Computed values

With transition-state theory on optB88-vdW//r2SCAN+rVV10 (no better than guessing on published processes), we obtain for the initial uptake of MoO2Cl2 after the inhibitor 1,2,4-triazole (100 Pa; a full layer wherever it stays) on bare Mo(110) surface versus an amorphous Si3N4 surface with 4.3 NH2 per nm² and 4.3 NH per nm² (precursor at 10 Pa) (remark: r2SCAN+rVV10 missed its lab check on sticking probabilities; first steps on ideal surfaces, not a film's selectivity; one patch of a glass that a learned potential made; the slab has a lower form; this approach missed its lab check on selectivity; uptake on Mo(110) may be too high) a log10 of the Mo(110)/Si3N4 uptake rate ratio at 400 °C of 8.0.